DFT results

With r²SCAN+rVV10, we obtain for the band of the O-H stretch of hydrogen-bonded OH bonded to Si (the 2nd highest in wavenumber of 3 such; one mode per cell) at the reacting site after the step O-H* + SiMe3(NC4H8) → O-SiMe2(NC4H8)* + CH4 on amorphous SiO2 slab bearing 4.1 OH per square nanometer of surface (cell area 1.5 nm²) (remark: such values missed their lab check in r2SCAN+rVV10; one small patch, and a learned potential made the glass; the product may have lower forms) a vibrational frequency in the harmonic approximation of 3343 cm⁻¹ and a harmonic band position after H → D exchange of 2439 cm⁻¹.
With rev-vdW-DF2, we obtain for the band of the antisymmetric C-H stretch of CH3 bonded to Mo and Si (2 modes per cell) at the reacting site before the step Cl* + SiMe3* → SiMe3Cl (earlier: SiMe3Cl dissociates at its bond to Cl) on bare molybdenum (110) substrate (cell area 1.1 nm²) (remark: such values missed their lab check in r2SCAN+rVV10) an intensity-weighted ⟨ν̃_harm⟩ of 3014 cm⁻¹.
Calculations on the band of the O-H stretch of hydrogen-bonded OH bonded to two Hf (3 modes per cell) at the reacting site before the step O-H* + TaCl5 → O-TaCl4* + HCl on hydroxylated m-HfO2(-111) with 2.3 terminal and 2.3 bridging OH groups per nm² (cell area 1.3 nm²) with PBEsol (remark: such values missed their lab check in r2SCAN+rVV10) yield an intensity-weighted ⟨ν̃_harm⟩ of 2681 cm⁻¹.
Calculations on the band of the C-C stretch of CH bonded to two C and Ru (mixed with the bend of CH bonded to two C and two Ru; the 2nd highest in wavenumber of 4 such; one mode per cell) at the reacting site after the step RuCp2 → C10H9Ru* + H* (RuCp2 dissociates at a C-H bond of a ring) on bare ruthenium (0001) substrate (cell area 1.0 nm²) with rev-vdW-DF2 (remark: such values missed their lab check in r2SCAN+rVV10; the product may have lower forms) yield a vibrational frequency in the harmonic approximation of 1271 cm⁻¹.
Calculations on the band of the bend of OH bonded to Hf and Si (one mode per cell) at the reacting site before the step O-H* + O-HfCl3* → (O)2HfCl2* + HCl (earlier: HfCl4 binds at O-H and loses Cl as HCl) on fully passivated Si(100)-2×1 with one OH on each dimer atom along one side of the row and one H on each along the other (cell area 1.2 nm²) with r²SCAN+rVV10 yield a vibrational frequency in the harmonic approximation of 994 cm⁻¹.
Calculations on the band of the rock of CH3 bonded to C (mixed with the Mo-N stretch of N bonded to C and Mo; the highest in wavenumber of 4 such; one mode per cell) at the reacting site after the step N-H* + Mo(NtBu)2(NMe2)2 → N-Mo(NtBu)2(NMe2)* + HNMe2 on β-Si3N4(0001) with surface densities of 6.0 nm⁻² for NH2 and 6.0 nm⁻² for NH (cell area 1.5 nm²) with r²SCAN+rVV10 (remark: such values missed their lab check in r2SCAN+rVV10; the product may have lower forms) yield a vibrational frequency in the harmonic approximation of 1175 cm⁻¹ and a harmonic band position after H → D exchange of 1044 cm⁻¹.
Calculations on the (Be_In + N_P) complex in ZB indium monophosphide (charge +2, Cs symmetry, local vibrational mode: the 2nd highest of 9 found about its light atoms) with RPBE at r²SCAN's lattice yield a harmonic frequency calculated in the 64-atom host supercell with one k-point of 768 cm⁻¹.
Calculations on the band of the bend of OH bonded to Ga and W (the 3rd highest in wavenumber of 3 such; one mode per cell) at the reacting site after the step O-WF5* + H2O → O-WF4(OH)* + HF (earlier: WF6 binds at O-H and loses F as HF) on amorphous InGaZnO4 slab bearing 6.9 OH per square nanometer of surface (cell area 1.2 nm²) with r²SCAN+rVV10 (remark: such values missed their lab check in r2SCAN+rVV10; one small patch, and a learned potential made the glass; the product may have lower forms) yield a vibrational frequency in the harmonic approximation of 513 cm⁻¹.
With r2SCAN, we obtain for B on Ga's site next to a vacancy of Ga in wurtzite GaN [P63mc] (charge -1, C1 symmetry, further mode above the host's phonon bands: the only one, largest on an N with 3 Ga as neighbours) a vibrational frequency in the harmonic approximation of 776 cm⁻¹.
Calculations on the band of the Si-O stretch of OH bonded to Si (the lower in wavenumber of 2 such; 10 modes per cell) at the reacting site before the step O-H* + HfCl4 → O-HfCl3* + HCl on 4H-SiC(0001) passivated with one OH group per surface silicon (cell area 1.0 nm²) with rev-vdW-DF2 (remark: an idealized termination) yield an intensity-weighted ⟨ν̃_harm⟩ of 819 cm⁻¹.
With PBEsol, we obtain for the band of the symmetric stretch of H bonded to B and Si (mixed with the antisymmetric stretch of H bonded to B and Si; one mode per cell) at the reacting site after the step B2H6(g) → BH3* + BH3(g) (at the two atoms of one dimer (bare Si and bare Si)) on (2×1)-reconstructed Si0.25Ge0.75(001) surface terminated with hydrogen except at the reaction site (cell area 2.5 nm²) (remark: the product may have lower forms) a vibrational frequency in the harmonic approximation of 1622 cm⁻¹.
Calculations on C on Al's site next to La on Al's site in α-Al2O3 [R-3c] (charge -1, C1 symmetry, local vibrational mode: the highest of 2) with HSE06 at r²SCAN's lattice (remark: its lab check passed, but had no case like this) yield a vibrational frequency in the harmonic approximation of 1188 cm⁻¹.